Calculated properties

FeAl₅ [I4/mcm], In_Al (2-fold site), 1 in every 40 substituted by DFT (PBEsol) -> ΔE_sub 0.93 eV
In2Ga2PAs3 [P-4m2], Be substituting for Ga, 1 in 8 by DFT (r2SCAN) -> ΔE_sub 0.87 eV
PtPd₃P [C2/m], Ir_Pt, 1 in every 6 substituted by DFT (r2SCAN) -> ΔE_sub 0.67 eV
Sc₇Si₂Te₂ [Imm2], P_Te (7-fold site), 1 in every 6 substituted by DFT (r2SCAN) -> ΔE_sub -0.35 eV
Y₃Zn₄Al₇ [C2/m], Ga_Zn (9-fold site), 1 in every 12 substituted by hybrid DFT (HSE06) -> ΔE_sub -0.17 eV
BaMnGa₂Ge [P2/m], In_Ga, 1 in every 12 substituted by DFT (PBEsol) -> ΔE_sub 0.50 eV
Al₈P₃As₂Sb₃ [Cm], N_As (site 1 of 2), 1 in every 4 substituted by DFT (PBEsol) -> ΔE_sub 0.19 eV
V₄N₂PAs [P6̄m2], Cl_N, 1 in every 8 substituted by DFT (r2SCAN) -> ΔE_sub 2.45 eV
ScPt₂Ga₇ [Fmmm], Sn_Ga (12-fold site), 1 in every 21 substituted by r2SCAN+rVV10 -> ΔE_sub 0.47 eV
Cd₃Hg₃S₅Se [P1], Al_Hg (site 1 of 3), 1 in every 9 substituted by r2SCAN+D3(BJ)+SOC (remark: doubtful: it includes the strain energy of another functional's geometry) -> ΔE_sub -1.75 eV
Sr₂Cu₄AlGe₃ [C222], Li_Cu (site 3 of 3), 1 in every 12 substituted by hybrid DFT (HSE06) -> ΔE_sub 0.23 eV
HfZrMoN₃ [P6₃mc], Sn_Mo, 1 in every 8 substituted by hybrid DFT (HSE06) -> ΔE_sub 2.66 eV
GaAl₄As₂Sb₃ [I4̄m2], Cd_Ga, 1 in every 5 substituted by DFT (PBEsol) -> ΔE_sub 0.72 eV
Nb₆SnS₈ [P3̄], Cl_S (4-fold site), 1 in every 24 substituted by DFT (PBEsol) -> ΔE_sub 0.83 eV
La₃Ag₄Sn₂Ge₂ [C2/m], In_Sn, 1 in every 6 substituted by SOGGA -> ΔE_sub 0.66 eV
niobium(II) oxide (NbO) [Pm3̄m], Al_Nb, 1 in every 12 substituted by PET-OMat-S (machine-learned potential) -> ΔE_sub 0.51 eV